DFT results

At the HISS level, a Si dangling bond back-bonded to three Si atoms near the Al₂O₃/Si(001) interface (0.5 Å into the Si from interface 2, the lower (001) face of Si against Al2O3, total charge 0, reaction: Si• + HCl → Si-Cl + H) (remark: one path at one site in one model; an end point may not be fully relaxed; not checked against measurements) shows a reaction energy referenced to isolated reactants, with the products fully separated of 0.41 eV.